Computed values

| Crystal | Symmetry | System | Functional | Remark | Result |
|---|---|---|---|---|---|
| monoclinic Zr<sub>4</sub>SiC<sub>2</sub> | P2<sub>1</sub>/m, No. 11 | neutral missing zirconium atom (16-fold site), supercell of 28 atoms | DFT (LDA) | - | near-Fermi-level density of states (DOS, window half-width ≈ 0.4 eV) 0.515 states/eV per atom |
| orthorhombic intermetallic NbRuRhPt | Pmmm, No. 47 | neutral missing ruthenium atom, supercell of 32 atoms | DFT (r2SCAN) | - | near-Fermi-level density of states (DOS, window half-width ≈ 0.4 eV) 0.572 states/eV per atom |
| TiNbCSn | P-3m1 | - | r2SCAN+SOC | - | near-Fermi-level density of states (DOS, window half-width ≈ 0.4 eV) 0.485 states/eV per atom |
| orthorhombic intermetallic Ta<sub>5</sub>Cr | Cmmm, No. 65 | neutral missing tantalum atom (site 3 of 3), supercell of 24 atoms | optPBE-vdW | - | near-Fermi-level density of states (DOS, window half-width ≈ 0.4 eV) 1.190 states/eV per atom |
| tetragonal intermetallic PdAu<sub>2</sub>In | I-4m2, No. 119 | neutral missing indium atom, supercell of 32 atoms | HSE12s | - | near-Fermi-level density of states (DOS, window half-width ≈ 0.4 eV) 0.277 states/eV per atom |
| hexagonal intermetallic YCu<sub>3</sub>Al<sub>2</sub> | P6/mmm, No. 191 | - | DFT (PBEsol) | - | near-Fermi-level density of states (DOS, window half-width ≈ 0.4 eV) 0.455 states/eV per atom |
| trigonal molybdenum vanadium tin sulfide (Mo<sub>2</sub>VSnS<sub>8</sub>) | P3m1, No. 156 | bismuth substitutional on molybdenum (site 1 of 2), 1/6 substitution | hybrid DFT (HSE06) | - | near-Fermi-level density of states (DOS, window half-width ≈ 0.4 eV) 0.130 states/eV per atom; spin polarization P close to the Fermi level 3.64 %; largest on-site spin moment 1.228 μB |
| monoclinic vanadium molybdenum germanide (VMo<sub>4</sub>Ge<sub>3</sub>) | C2/c, No. 15 | neutral molybdenum-on-vanadium antisite defect, supercell of 32 atoms | DFT (r2SCAN) | - | near-Fermi-level density of states (DOS, window half-width ≈ 0.4 eV) 0.577 states/eV per atom |
| tetragonal intermetallic CaTaPd<sub>6</sub> | P4/mmm, No. 123 | - | r2SCAN+SOC | doubtful | near-Fermi-level density of states (DOS, window half-width ≈ 0.4 eV) 0.254 states/eV per atom |
| trigonal titanium indium sulfide (Ti<sub>3</sub>InS<sub>6</sub>) | P-3m1, No. 164 | chlorine substitutional on sulfur (site 1 of 3), 1/24 substitution | DFT (r2SCAN) | - | near-Fermi-level density of states (DOS, window half-width ≈ 0.4 eV) 0.436 states/eV per atom |
| tetragonal Sr<sub>5</sub>Ge<sub>2</sub>Si | I4/mcm, No. 140 | - | r2SCAN+SOC | - | near-Fermi-level density of states (DOS, window half-width ≈ 0.4 eV) 0.422 states/eV per atom |
| La4Ni3Sb8 | P-4m2 | - | DFT (PBEsol) | - | near-Fermi-level density of states (DOS, window half-width ≈ 0.4 eV) 0.629 states/eV per atom |
| orthorhombic hafnium nickel phosphide (HfNiP) | Pnma, No. 62 | yttrium substitutional on hafnium, 1/8 substitution | HSE12 | - | near-Fermi-level density of states (DOS, window half-width ≈ 0.4 eV) 0.294 states/eV per atom |
| tetragonal barium scandium tin oxide (Ba<sub>2</sub>ScSnO<sub>6</sub>) | P4/mmm, No. 123 | - | vdW-DF3-opt1 | - | near-Fermi-level density of states (DOS, window half-width ≈ 0.4 eV) 0.724 states/eV per atom |
| Ca3Al4Sn2 | P31m | neutral Al vacancy (9-fold site), 54-atom cell | DFT (r2SCAN) | - | near-Fermi-level density of states (DOS, window half-width ≈ 0.4 eV) 0.361 states/eV per atom |
| tetragonal intermetallic BaAuIn<sub>3</sub> | I4mm, No. 107 | neutral gold self-interstitial, supercell of 25 atoms | DFT (r2SCAN) | - | near-Fermi-level density of states (DOS, window half-width ≈ 0.4 eV) 0.368 states/eV per atom |
| trigonal Pt<sub>3</sub>TaS<sub>4</sub>Se<sub>4</sub> | P3m1, No. 156 | iodine substitutional on sulfur (site 4 of 4), 1/12 substitution | rVV10 | - | near-Fermi-level density of states (DOS, window half-width ≈ 0.4 eV) 0.263 states/eV per atom |
| triclinic hafnium tungsten oxide (Hf<sub>11</sub>WO<sub>3</sub>) | P1, No. 1 | close dopant pair | DFT (PBEsol) | doubtful: the cells may differ in a second way, such as a distortion that only some of them made, so their differences needn't come from the stated change | near-Fermi-level density of states (DOS, window half-width ≈ 0.4 eV) 0.682 states/eV per atom |
| triclinic intermetallic BaAg<sub>10</sub>Zn<sub>2</sub> | P-1, No. 2 | - | r2SCAN+D4 | - | near-Fermi-level density of states (DOS, window half-width ≈ 0.4 eV) 0.313 states/eV per atom |
| IrO2 | P42/mnm | Te substituting for Ir, 1 in 16 | N12 | - | near-Fermi-level density of states (DOS, window half-width ≈ 0.4 eV) 0.483 states/eV per atom |
| monoclinic intermetallic Ga<sub>8</sub>Al<sub>3</sub> | C2/m, No. 12 | neutral missing gallium atom (site 2 of 4), supercell of 44 atoms | DFT (PBEsol) | - | near-Fermi-level density of states (DOS, window half-width ≈ 0.4 eV) 0.384 states/eV per atom |
| hexagonal molybdenum mononitride | P6<sub>3</sub>/mmc, No. 194 | - | r2SCAN+SOC | - | near-Fermi-level density of states (DOS, window half-width ≈ 0.4 eV) 0.390 states/eV per atom |
| monoclinic Pt<sub>2</sub>Hf<sub>2</sub>Se<sub>5</sub>Te<sub>3</sub> | Pm, No. 6 | neutral missing tellurium atom (site 3 of 3), supercell of 24 atoms | rVV10 | - | near-Fermi-level density of states (DOS, window half-width ≈ 0.4 eV) 0.323 states/eV per atom |
| tetragonal intermetallic Ag<sub>4</sub>Cu | I4/mmm, No. 139 | neutral silver-on-copper antisite defect, supercell of 25 atoms | r2SCAN+SOC | - | near-Fermi-level density of states (DOS, window half-width ≈ 0.4 eV) 0.249 states/eV per atom |